Simulation summary

1. bare anatase TiO2(101), ordered monolayer of C6H6O (R-OH → RO* + H*, R = phenyl, H* on a surface anion), 3.45 molecules per nm², 2 per cell: BEEF-vdW on rev-vdW-DF2 geometries (remark: not checked against measurements) average reaction energy per adsorbate (uncoated surface and gas as reference, negative = favourable) -0.97 eV